Ga2AlP3 (Imm2, #44)
functional: GFN1-xTB (tight binding)
volume: 22 Å3/atom

perovskite KMgF3
functional: GW (G0W0 from LDA)
computed bandgap energy: 11.7 eV

SnCdSSe (R3m, #160), fixed SnGeSSe cell
functional: LDA
remark: without LO-TO splitting
highest-frequency Γ mode without LO–TO splitting: 195 1/cm

Nd2Ni9B6 (P6/mmm, #191)
functional: PBE
E_form: -0.3 eV per atom

beta-Ge3N4 (P63/m), +3% uniaxial strain along [0001]
functional: PBEsol
mean transverse strain ε_trans: -0.658 %

NiMoP (P-62m, #189)
functional: optB88-vdW
DOS at the Fermi level: 0.890 states/eV per atom

Li5TaO5 (C2/m)
functional: PBEsol
ρ: 4.615 g/cm^3
⟨d_NN⟩: 1.959 Å
a: 9.693 Å
cell length b: 3.998 Å
c-axis lattice parameter: 5.792 Å
β (conventional cell): 108.6 deg

NiCuSn2 (Pnnm)
functional: SevenNet-0 (machine-learned potential)
VRH shear modulus G: 18.22 GPa
VRH-averaged elastic modulus E: 51.17 GPa